DFT results

Task: estimate the r²SCAN+rVV10 result for a surface Zr atom (bonded to 6 O, and to S of the adsorbate; 1.7 Å below the adsorbate-free surface's top heavy atom; one of 2 alike) beside the adsorbed product of the step OH* + EtSH → SEt* + H2O on hydroxyl-covered monoclinic ZrO2(-111) with a bridging OH density of 4.5 × 10¹⁴ cm⁻² (surface coverage 0.75 nm⁻²) (remark: the product may have lower forms).
Answer: shortest Zr-O bond distance 2.08 Å, longest Zr-O bond distance 2.26 Å and d(Zr–S_ads) 2.67 Å